Computed values

Task: estimate the DFT (r2SCAN) result for Ba3Y2P4 (P-1).
Answer: formation energy -1.42 eV per atom

Q: What does DFT (r2SCAN) give for Y2MnCoSi2 (P21/m)?
A: The formation energy is -0.66 eV per atom.

Task: estimate the DFT (r2SCAN) result for Ru3O8 (P21/c).
Answer: formation energy -0.94 eV per atom

Q: What does r2SCAN+rVV10 give for LiCdIn3Bi4 (P-43m)?
A: The formation energy is -0.12 eV per atom.

Q: What does DFT (r2SCAN) give for Mg3VNiCu (F-43m)?
A: The formation energy is -0.05 eV per atom.

Task: estimate the DFT (r2SCAN) result for TiNbVIn (P4/mmm).
Answer: formation energy -0.13 eV per atom

Q: What does DFT (r2SCAN) give for Ba2PdMoTe4 (P1)?
A: The formation energy is -1.16 eV per atom.

Task: estimate the DFT (r2SCAN) result for FePd2Ag (P4/mmm).
Answer: formation energy -0.04 eV per atom

Task: estimate the DFT (r2SCAN) result for Ni2CuSi2 (C2/c).
Answer: formation energy -0.36 eV per atom

Task: estimate the DFT (r2SCAN) result for Ag2ZnI4 (silver tetraiodozincate) (I-4).
Answer: formation energy -0.48 eV per atom

Q: What does r2SCAN+U give for MnPoO3 (Ibca)?
A: The formation energy is -1.46 eV per atom.

Task: estimate the r2SCAN+rVV10 result for Zr2WSe7 (Pm).
Answer: formation energy -1.10 eV per atom

Q: What does DFT (r2SCAN) give for GeTaN3 (Pmn21)?
A: The formation energy is -0.69 eV per atom.

Q: What does r2SCAN+U give for Sr2LuMn2FeO9 (P-3c1)?
A: The formation energy is -2.61 eV per atom.

Task: estimate the r2SCAN+U result for Mn2MoO6 (P-1).
Answer: formation energy -1.98 eV per atom

Q: What does r2SCAN+rVV10 give for Rb7K2Pt2C4I5 (C2/m)?
A: The formation energy is -0.89 eV per atom.